Computed values

Ga₆RuGd₂ (Fm-3m) was studied in r2SCAN, where its theoretical band-gap energy equals 0.00 eV. Pt₂BaGe₂ (C2/m) was studied in r2SCAN, where its shear elastic modulus equals 26.2 GPa, its E equals 69.1 GPa, its Poisson coefficient equals 0.32, its theoretical density equals 9.64 g/cm^3, its hydrostatic bulk modulus equals 58.0 GPa and its elastic anisotropy (universal index) equals 3.4. Within r2SCAN+rVV10, AlMnAg₂Se₄ (I-4) is found to have a volume per atom of 24.5 A^3/atom. Cu₃DyPb₂Sr₂O₈ (P4/mmm) was studied in HSE06 (remark: 4f levels left out), where its theoretical smallest direct gap equals 2.21 eV.